Ru migration along the Ti-terminated Ir(111)/TiN(111) coincidence interface, matched at 16:13 surface cells, rotated by 13.9°, TiN strained by 0.8% and 0.8%
functional: DFT (r2SCAN)
remark: this method missed its lab check; an idealized interface
energy of the substitutional Ru above the most stable state of Ru there: 0.00 eV

Ru diffusion along the coincidence interface of Cu(111) with Ru(0001), matched at 13:12 surface cells, rotated by 16.1°, Ru strained by -2.7% and -2.7%
functional: DFT (r2SCAN)
remark: this method missed its lab check; an idealized interface
energy of the substitutional Ru above the most stable state of Ru there: 0.00 eV
energy of the pair of substitutional Ru and a vacancy on Cu sites above the most stable state of Ru there: 0.79 eV